DFT results

compound  symmetry  system  theory  remark  result
Co  -  (0001)-oriented slab, about 10 Å thick, with Ir for the outermost Co  DFT (LDA)  -  E$_{vac}$ − E$_F$ 5.72 eV
CrCo8  I4/mmm  Al substituting for Co (next to 11 Co and 1 Cr), 1 in 24  DFT (r2SCAN)  doubtful: the cells may be in different spin or electronic states, so their differences needn't come from the stated change  DOS within ~0.4 eV of E$_F$ 0.852 states/eV per atom; spin polarization ratio near the Fermi energy -53.51 %; total spin magnetic moment of the cell 36.59 μ_B; highest spin magnetic moment among all atomic sites 2.955 μ_B
orthorhombic PtSi  Pnma  (110) surface, 4.5 Å film  HISS  doubtful  DOS within ~0.2 eV of E$_F$ 0.302 states/eV per atom
Au4 Pt1 (101)  I4/m, #87  6.9 Å film  DFT (PBEsol)  -  E$_{vac}$ − E$_F$ 5.34 eV